Computed values

Task: estimate the r2SCAN result for NbSeCl (R3m).
Answer: ΔE_f -1.29 eV atom⁻¹

Q: What does r2SCAN+rVV10 give for BiSb3O6 (P-1)?
A: The ΔE_f is -1.43 eV atom⁻¹.

Q: What does r2SCAN give for hexagonal PaB2 (P6/mmm)?
A: The ΔE_f is -0.70 eV atom⁻¹.

Q: What does r2SCAN give for tetragonal Ba4Sb2O (P4/nmm)?
A: The ΔE_f is -1.79 eV atom⁻¹.

Q: What does r2SCAN give for monoclinic CsRb2LuF6 (P21)?
A: The ΔE_f is -3.55 eV atom⁻¹.

Task: estimate the r2SCAN+rVV10 result for monoclinic CsBTeS (C2/m).
Answer: ΔE_f -0.71 eV atom⁻¹

Q: What does r2SCAN give for trigonal YAgZnAsP (P3m1)?
A: The ΔE_f is -0.79 eV atom⁻¹.

Task: estimate the r2SCAN result for beta-Sn (I41/amd).
Answer: ΔE_f 0.13 eV atom⁻¹
Measurements on Sn (grey, Fd-3m) find a formation enthalpy of -2.1 kJ/mol (298 K).

Task: estimate the r2SCAN result for tetragonal Hf4Nb3H (I-4m2).
Answer: ΔE_f -0.03 eV atom⁻¹

Task: estimate the r2SCAN result for monoclinic TlAu(CN)4 (C2/m).
Answer: ΔE_f 0.49 eV atom⁻¹

Q: What does r2SCAN+rVV10 give for hexagonal CdXe3 (P63/mmc)?
A: The ΔE_f is 0.15 eV atom⁻¹.

Task: estimate the r2SCAN result for La3YSi4 (Amm2).
Answer: ΔE_f -0.80 eV atom⁻¹